WC predicts that Ba₃Sr₂In₄ (101̄1) in P3̄m1 (18.4 Å film) has a vacuum work function of 1.22 eV.
DFT (LDA) predicts that Y₅SnSe₄ (100) in I4/m (18.3 Å film) has a vacuum work function of 3.26 eV.